1. Ag₃Te [Pm3̄m]: PBEsol (remark: doubtful) density of states within about 0.4 eV of the Fermi level 0.215 states/eV per atom
2. Ca₇Sr [Fm3̄m], Y substitutional on Sr (Y(Sr)), 1 out of 4: r²SCAN+SOC density of states within about 0.4 eV of the Fermi level 1.139 states/eV per atom
3. HfAu5Zn4 [P4/mmm]: PBEsol density of states within about 0.4 eV of the Fermi level 0.379 states/eV per atom
4. GaNi₄La₂Si₃ [P4̄m2]: AM05 density of states within about 0.4 eV of the Fermi level 0.712 states/eV per atom
5. MoHf₅N₆ [P6̄m2], neutral N vacancy (V(N)) (site 2 of 3), supercell of 48 atoms: HSE06 density of states within about 0.4 eV of the Fermi level 0.307 states/eV per atom
6. MoIr3 [P63/mmc], Zr substituting for Ir, 16.7% Zr: mBEEF density of states within about 0.4 eV of the Fermi level 0.725 states/eV per atom
7. SnS [Amm2], P substitutional on S (P(S)) (4-fold site), 1 out of 12: HSEsol density of states within about 0.4 eV of the Fermi level 0.179 states/eV per atom
8. PtRhSr₂N [P4/mmm], P substitutional on N (P(N)), 1 out of 6: HSE06 density of states within about 0.4 eV of the Fermi level 0.226 states/eV per atom